Calculations on an ordered monolayer of the phosphonic acid C4H11O3P (R-PO(OH)2 → RPO3H* + H*, R = butyl, H* on a surface anion) on bare rutile TiO$_2$(110) with optB88-vdW on rev-vdW-DF2 geometries (remark: not checked against measurements; sensitive to the slab's thickness; a small difference, which magnifies errors; at one density or more, protons moved, so the layer isn't quite the equation's product) yield a differential reaction energy per molecule from 2.61 to 3.49 molecules/nm² (negative = favorable) of -2.0 eV.